r2SCAN gives TaNbVMo (No. 44) an unscreened intraband plasma energy of 5.88 eV, a lowest bare plasma energy over all polarisations of 4.71 eV, a lowest plasmon excitation energy of 14.59 eV, a Q$_{LSP}$ (−ε′/ε″) at 633 nm of 0.08, a solar energy absorption of an opaque layer of 34 % and a visible light transmittance of a 10 nm film of 18 %.
r2SCAN gives CaLaAu$_{2}$ (No. 225) a R(450 nm) of 21 %, a R(550 nm) of 63 %, a R(633 nm) of 67 % and a R(650 nm) of 66 %.
r2SCAN gives Lu5Tc2O12 (C2/m) an E$_{form}$ of -3.1 eV atom⁻¹.
r2SCAN predicts that Co2MoAl (P4/mmm) has a R(450 nm) of 54 %, a R(550 nm) of 53 %, a R(633 nm) of 56 % and a R(650 nm) of 56 %.
r²SCAN+rVV10 gives FrMnAs (No. 129) an unsigned on-site spin magnetic moment (Mn, w/ SOC) of 4.07 μ_B.
r2SCAN gives AgCuRuF$_{6}$ (No. 102) an average QTAIM atomic volume of Ag of 18.2 Å³, an average QTAIM atomic volume of Cu of 11.2 Å³, an average QTAIM atomic volume of Ru of 11.6 Å³ and an average QTAIM atomic volume of F of 13.6 Å³.
r2SCAN gives Ca$_{2}$TaNbN$_{4}$ (No. 10) a partial DOS of Ca 3d states at E$_{F}$ per eV and Ca atom of 0.17, a partial DOS of Ta 5d states at E$_{F}$ per eV and Ta atom of 0.64, a partial DOS of Nb 4d states at E$_{F}$ per eV and Nb atom of 1.13 and a partial DOS of N 2p states at E$_{F}$ per eV and N atom of 0.14.
r2SCAN gives MgMn$_{4}$Rh$_{5}$ (No. 123) a modulus of rigidity of 84.1 GPa, a tensile modulus of 216 GPa, a Poisson ratio (ν) of 0.28, a calculated density of 8.99 g/cm^3, a bulk modulus of 167 GPa and a universal anisotropy factor A$_{U}$ of 0.21.
r2SCAN predicts that Rh$_{5}$Zn$_{4}$Ge (No. 123) has an average QTAIM atomic volume of Rh of 16.0 Å³, an average QTAIM atomic volume of Zn of 10.5 Å³ and an average QTAIM atomic volume of Ge of 11.6 Å³.
r²SCAN+rVV10 shifted to the HSE06 gap predicts that NH4NiMoSe4 (P1) has a computed absorption onset relative to the band gap of 0.10 eV, a direct absorption onset at α = 10 μm⁻¹ of 1.45 eV, a direct-transition absorption coefficient α(589 nm) of 17 per μm and a limiting efficiency of a 0.5-micrometre-thick solar cell based on the direct absorption spectrum of 30.1 %.
r2SCAN gives LuNiAl$_{4}$ (No. 63) a dip position in the reflection spectrum of 650 nm and a reflectance at the dip of 58 %.
r2SCAN predicts that RhCu$_{5}$Au$_{2}$ (No. 139) (remark: metallic, and in good metals electrons carry most of the heat) has a Pugh ratio (K/G) of 3.49, a speed of longitudinal sound waves of 4.32 km s⁻¹, a transverse speed of sound of 1.97 km s⁻¹, a Debye-averaged speed of sound of 2.22 km s⁻¹, a Debye temperature of 278 K and a κ$_{min}$ of 0.82 W/m-K.